DFT results

SiMe3(OH) adsorbed on Si(111), with one H on each top Si atom, coverage 0.87 per nm², intact
functional: rev-vdW-DF2//r2SCAN+rVV10
remark: not checked against measurements
E_ad (negative values indicate attraction to the surface): -0.27 eV

hexafluorobutadiene adsorbed on amorphous Al2O3 with 7.2 F per nm², undissociated, 0.90 molecules/nm²
functional: HSE06-D3//r2SCAN+rVV10
remark: not checked against measurements; one small patch, and a learned potential made the glass; the surface is metastable, as it has a lower form
E_ad (negative values indicate attraction to the surface): -0.77 eV

H2O2 on 1L h-BN, free-standing, undissociated, 0.74 molecules/nm²
functional: ωB97M-V//r2SCAN+rVV10
remark: not checked against measurements
E_ad (negative values indicate attraction to the surface): -0.22 eV

bis(bis(trimethylsilyl)amido)germanium adsorbed on α-cristobalite SiO2(101) with 4.9 single silanols per nm², coverage 0.61 per nm², intact
functional: HSE06-D3//r2SCAN+rVV10
remark: the same calculation in r2SCAN+rVV10 missed its lab check
E_ad (negative values indicate attraction to the surface): -1.10 eV